Crystal & Space group & Case & Method & Remark & Result \\
\hline
beta-Si$_{3}$N$_{4}$ & P6$_{3}$/m, No. 176 & C$_\text{N}$ defect, charge +1, on the N site with 3 Si at 1.73 Å, atom: N with 1 C at 1.73 Å and 3 Si at 1.89 Å, 1.7 Å from the defect & HSE06 ΔSCF on r2SCAN geometries & such values missed their lab check & core-level N 1s binding-energy shift (relative to the same site in the perfect crystal) 2.69 eV; core-level N 1s binding-energy shift (relative to the mean over N's sites in the perfect crystal) 2.39 eV \\
bare Ru(0001) substrate & - & ordered monolayer of the phosphonic acid C11H25O3P (R-PO(OH)2 → RPO3H* + ½ H2, R = undecyl), coverage 4.54 molecules nm⁻², 2 per surface cell & rev-vdW-DF2 & this kind of calculation missed its lab check & monolayer thickness (from the uncoated surface's top atom to the molecules', not counting H) 14.3 Å \\
the reaction Al(Me-amd)Cl2* → Al(Me-amd)Cl* + Cl* on Al/Ni-terminated NiAl(110) & - & Me-amd: N,N'-dimethylacetamidinate & rev-vdW-DF2 & this method missed its lab check; the saddle has no imaginary mode on a rigid slab; close to its periodic image, so may depend on the cell's size; DFT didn't follow the whole path; the top lies below the separated reactants or products & activation barrier from the adsorbed reactant 0.17 eV; energy of the transition state relative to the gas-phase reactant -1.38 eV \\
amorphous InGaZnO$_{4}$ & - & O atom (bonded to 2 In and 2 Zn; 3.44 Å from the defect) at interstitial H (charge -1; as a hydroxyl; nearest metals Zn at 2.4 Å, Zn at 2.6 Å, In at 2.8 Å, In at 2.8 Å and In at 2.9 Å) & HSE06 on r2SCAN geometries & such values missed their lab check; a learned potential made the glass; it may ionize in a larger cell; metals trap two of the electrons, and in HSE06 such forms are almost never as stable as charge +1 & quadrupole coupling C_Q of ¹⁷O -2.02 MHz \\
clean, 2×1-reconstructed (001) face of silicon & - & band of the antisymmetric C-H stretch of CH3 bonded to Si (2 modes per cell) at the reacting site after the step SiH3CH3(g) → SiH2CH3* + H* (at neighbouring atoms of two dimers in one row (bare Ge and bare Ge)), cell covering 2.4 square nanometres & r2SCAN+rVV10 & the product may have lower forms & harmonic wavenumber of the band's lowest mode 3091 cm-1; harmonic wavenumber of the band's highest mode 3103 cm-1 \\
thermal ALD of CoSi2 on Si-terminated CoSi2(111) from CoCp(CO)2, then Si2Cl6, then H2 & - & doses: 10 Pa for 2 s then 100 Pa for 10 s then 100 Pa for 10 s, with 5 s purges & a mean-field microkinetic model on RPBE//rev-vdW-DF2 (worse than guessing on published processes) & this model missed its lab check; growth from the precursor alone may be false; the model has no sink for the precursor's carbon, so any that stays limits growth; no growth of CoSi2; that may be false, as this functional puts deposition too far uphill & net Co growth per cycle (100 °C) 0.00 atoms/nm²; net Si growth per cycle (100 °C) 0.00 atoms/nm²; net Co growth per cycle (200 °C) 0.00 atoms/nm²; net Si growth per cycle (200 °C) 0.00 atoms/nm²; net Co growth per cycle (300 °C) 0.00 atoms/nm²; net Si growth per cycle (300 °C) 0.00 atoms/nm² \\
initially bare Al(100), after adsorbing 6.3 H per nm² & - & 1.27 nm² cell & r2SCAN+rVV10 & - & mean Bader charge before the modification (surface Al bonded to 1 H of the added atoms) 0.00 e; mean Bader charge after the modification (surface Al bonded to 1 H of the added atoms) 0.51 e; mean length of the intact back bonds to Al before the modification (surface Al bonded to 1 H of the added atoms) 2.839 Å; mean length of the intact back bonds to Al after the modification (surface Al bonded to 1 H of the added atoms) 2.831 Å \\
MoN & Pnma, No. 62 & Ni diffusing by the vacancy mechanism, on the Mo site, paired with a V_Mo, axes b < c < a & PBEsol on r2SCAN geometries & not checked against measurements; the perfect host can distort, which makes this less sure; activation energies built on it missed their lab check & migration barrier (along [010]) 2.56 eV; upper bound on the migration barrier (in all three dimensions) 3.04 eV; top of the highest hop in which the guest moves (above the lowest guest-vacancy pair) 0.92 eV \\
amorphous SiO$_{2}$ with 4.1 OH/nm² & - & reaction O-H* + SiMe3(NC4H8) → O-SiMe2(NC4H8)* + CH4 (first ligand exchange), cell cross-section 1.45 nm² parallel to the surface & transition-state theory on ωB97M-V//r2SCAN+rVV10 & r2SCAN+rVV10 missed its lab check on barriers; a barrierless path may exist; one patch of a glass that a learned potential made; the reference surface relaxed to a lower form & log10 of the rate constant of crossing the barrier in s⁻¹ (from the adsorbed state, 100 °C) -8.8; log10 of the rate constant of crossing the barrier in s⁻¹ (from the adsorbed state, 200 °C) -4.3; log10 of the rate constant of crossing the barrier in s⁻¹ (from the adsorbed state, 300 °C) -1.4; log10 of the rate constant of crossing the barrier in s⁻¹ (from the adsorbed state, 400 °C) 0.6 \\
tetragonal (P42/nmc) ZrO$_{2}$ doped with 6.25 at.% Ge (cation basis) & - & cell and ions relaxed to zero stress, single Zr$_{30}$Ge$_{2}$O$_{64}$ SQS cell & HSE06 on r2SCAN+rVV10 geometries & not checked against measurements & calculated band gap (counting any defect levels) 5.78 eV \\
Li interstitial in a-Ta$_{36}$Si$_{14}$N$_{50}$ & - & relaxation started from the biggest holes in the network, averaged over sites & PBEsol on r2SCAN geometries & the same calculation in r2SCAN missed its lab check; a learned potential made the glass; the glass settled further at some sites; other atoms move most in some hops; single hops understate the barrier to diffusion & barrier of the easiest single hop 1.49 eV; solution energy at the easiest hop's saddle (against bulk Li) 0.25 eV \\
(001)-oriented polar orthorhombic Hf$_{0.5}$Zr$_{0.5}$O$_{2}$ (space group Pca2_1) between short-circuited (111)-oriented tungsten electrodes & - & 8 cation planes thick, ordered alloy, bcc W strained to fit the film, abrupt single-domain model, polarization counted from cubic fluorite, planes counted from the interface that the polarization points away from & r2SCAN+rVV10 & not checked against measurements; the electrode is strained by up to 6.7% & mean cation Bader charge in cation plane 1 2.57 e; mean cation Bader charge in cation plane 2 2.67 e; mean cation Bader charge in cation plane 3 2.67 e; mean cation Bader charge in cation plane 4 2.67 e; mean cation Bader charge in cation plane 5 2.67 e; mean cation Bader charge in cation plane 6 2.67 e \\
an isolated pair of neutral Ne and Kr atoms & - & lowest electronic state found, classical scattering by the repulsive part of the potential, Kr striking Ne at rest, by laboratory energy & scalar-relativistic r2SCAN & this method missed its lab check on noble gases' repulsion below 80 eV & nuclear stopping cross section (at 515 eV) 493 eV Å²; nuclear stopping cross section (at 1546 eV) 844 eV Å²; nuclear stopping cross section (at 5153 eV) 1370 eV Å²; nuclear stopping cross section (at 15458 eV) 1850 eV Å² \\
(30$\bar{3}$1) twin grain boundary in WC-structured WC & - & - & r²SCAN & not checked against measurements & work of separation 4.58 J/m² \\
hydroxylated bixbyite In2O3(111), with 3.4 bridging OH per nm², after replacing 2.3 OH per nm² by Br & - & 1.78 nm² cell & rev-vdW-DF2//r2SCAN+rVV10 & - & shift of the vacuum level from the unmodified surface (against the potential deep in the slab) 1.19 eV \\
3C-SiC & F-43m & Mn on C's site, charge +2, 3 unpaired electrons, Mn relaxed off the site, like an interstitial beside a vacancy, no free-carrier scattering & HSE06 (partly with r2SCAN force constants) + T-matrix and Boltzmann transport & the same calculation in r2SCAN missed its lab check on dopants that give free carriers; the defect's scattering is probably a little low; leaves out scattering by the defect's spin or reorientation; may not be converged in the phonon mesh; from a small supercell, whose images affect the defect strongly & lattice thermal conductivity at 300 K (1e17 defects/cm³) 537 W/(m K); lattice thermal conductivity at 300 K (1e18 defects/cm³) 509 W/(m K); lattice thermal conductivity at 300 K (1e19 defects/cm³) 374 W/(m K); lattice thermal conductivity at 300 K (1e20 defects/cm³) 180 W/(m K) \\
wz-AlN:Mg,Zr with 8.33% Mg and 8.33% Zr as percentages of all cation sites & - & (0001) growth plane, 0% biaxial strain, one quasi-random Al$_{40}$Mg$_{4}$Zr$_{4}$N$_{48}$ simulation cell, free of domain walls & r²SCAN & the same calculation in r2SCAN+rVV10 missed its lab check & piezoelectric constant d33,f of a clamped film (along its normal) 6.11 pm/V \\
HfZrO4 & Pc & Si on Hf's site next to a vacancy of O, polar orthorhombic phase, Hf and Zr in alternate (001) planes, charge 0, on the O site with 2 Hf at 2.04 to 2.13 Å and 1 Zr at 2.17 Å, atom: Hf with 6 O at 2.01 to 2.26 Å and 1 Si at 2.92 Å, 2.2 Å from the defect & HSE06 ΔSCF on r2SCAN geometries & such values missed their lab check, which had only other elements; the frozen core may make Hf's shifts 10 to 20% too large & core-level Hf 4f binding-energy shift (relative to the perfect crystal) 0.03 eV \\
hydroxylated (0001) surface of wurtzite ZnO with 5.6 bridging OH groups per nm² & - & surface O atom (bonded to H and 2 Zn; accepting an H bond from O; 0.1 Å above the adsorbate-free surface's top heavy atom) beside the adsorbed product of the step O-H* + Hf(NMe2)4 → O-Hf(NMe2)3* + HNMe2, adsorption density 0.92 nm⁻² & r2SCAN on r2SCAN+rVV10 geometries & the slab has an unscreened polarization field; the product may have lower forms & Bader charge of O (ground state) -1.28 e; Bader charge of O (with the core hole, counting its charge) -0.82 e \\
dissociation of adsorbed SiClCH3 into SiCH3* and Cl* on Si-terminated Mo3Si(110) & - & - & r2SCAN+rVV10//rev-vdW-DF2 & the same calculation in rev-vdW-DF2 missed its lab check & activation barrier from the adsorbed reactant 0.39 eV \\
the reaction SiH2Cl2* → SiH2Cl* + Cl* on Si-terminated tetragonal WSi2(112) & - & - & rev-vdW-DF2 & not checked against measurements & reaction energy (each species adsorbed separately) -1.27 eV \\
AlH(N(CH$_{3}$)$_{2}$)* decomposition to AlH* and N(CH$_{3}$)$_{2}$* on the aluminum-terminated (110) surface of Al$_{3}$Ti & - & - & optB88-vdW//rev-vdW-DF2 & this method puts whole depositions too far uphill & reaction energy (each species adsorbed separately) 0.30 eV \\
N$_{2}$ on the Ru/Si-terminated CsCl-type RuSi(110) surface & - & - & rev-vdW-DF2 & - & shortest bond from adsorbate N to surface Ru 1.99 Å; N-N bond length within the adsorbate 1.12 Å \\
polar orthorhombic Hf$_{0.5}$Zr$_{0.5}$O$_{2}$ (No. 29) with 6.25% of the anions replaced by N and 3.12% of the O sites vacant to balance charge & - & cell and ions relaxed to zero stress, single Hf$_{16}$Zr$_{16}$O$_{58}$N$_{4}$ SQS cell & r2SCAN+rVV10 & - & mean Born effective charge of Hf 5.21 e; mean Born effective charge of Zr 5.30 e; mean Born effective charge of N -3.25 e; mean Born effective charge of O -2.67 e \\